Computed values

1. intermetallic SmPt2Zn2 [P4/mmm]: HSE06 hybrid DFT net magnetic moment μ 1.06 Bohr magnetons per atom
2. BaCaFeO6Sr [P4/nmm]: DFT (PBEsol) net magnetic moment μ 0.40 Bohr magnetons per atom
3. intermetallic Zr2FeAl3 [R-3m], parallel magnetic moments: r2SCAN meta-GGA net magnetic moment μ 0.27 Bohr magnetons per atom
4. hcp Co [P63/mmc], -2.4% uniaxial strain along [1-100]: HISS net magnetic moment μ 1.94 Bohr magnetons per atom; vs measured: unstrained Co (P63/mmc): saturation moment per atom 1.751 μB
5. intermetallic FeNi [Pm-3m], lattice parameters set to FePd values: DFT (PBEsol) net magnetic moment μ 1.87 Bohr magnetons per atom; vs measured: unstrained Fe0.5Ni0.5 (alloy, Fm-3m): saturation moment per atom 1.56 μB (single crystal, 300 K, disordered, volume magnetization)
6. intermetallic Co3CuInBi [P3m1]: DFT-LDA (remark: doubtful: the smearing may have much effect on the result) net magnetic moment μ 0.03 Bohr magnetons per atom
7. lanthanum nickel oxide (LaNi2O4) [I41/a]: vdW-DF net magnetic moment μ 0.14 Bohr magnetons per atom
8. Br2FeI2Li [C2], (001) biaxial strain, ε = +0.75%: r2SCAN meta-GGA net magnetic moment μ 0.00 Bohr magnetons per atom
9. C4H12F2CuN20 [P4nc]: HSE06+D3(BJ) net magnetic moment μ 0.03 Bohr magnetons per atom
10. nickel [Fm-3m], uniaxial [111] strain of -0.75%: BLYP net magnetic moment μ 0.59 Bohr magnetons per atom; vs measured: unstrained Ni (Fm-3m): saturation moment per atom 0.6 μB (bulk)
11. intermetallic Pt2Pd2Ni5 [C2/m]: OFR2 net magnetic moment μ 0.57 Bohr magnetons per atom
12. titanium cobalt phosphide (TiCo2P2) [I4/mmm]: DFT (PBEsol) net magnetic moment μ 0.16 Bohr magnetons per atom